Calculated properties

Compound  Space group  System  Functional  Remark  Top optical phonon [cm⁻¹]  experiment
BaPdH2  R-3m  -  r²SCAN  without LO-TO splitting  1841  -
GaVO4 (gallium vanadate)  Cmcm  -  r²SCAN  without LO-TO splitting  963  -
YNbO4 (yttrium niobate)  P2/c  -  HISS  without LO-TO splitting  849  YNbO4 (M fergusonite (monoclinic), C2/c): highest zone-centre phonon 832 cm⁻¹ (Raman-active modes only, Raman spectroscopy)
TiMn2Ga  Fm-3m  -1.2% biaxial strain in the (001) plane  GGA-PBEsol  without LO-TO splitting  299  -
Ag2SnBr6  R-3  at 4 GPa  rVV10  without LO-TO splitting  199  -
MgTa2O6 (magnesium tantalate)  P4_2/mnm  (001)-plane biaxial strain: +3%  r²SCAN  without LO-TO splitting  848  -
Cd2Zn3SSe4  R3m  -  r²SCAN  without LO-TO splitting  317  -
RbCsSc2Te4  P-6m2  -  r²SCAN  without LO-TO splitting  243  -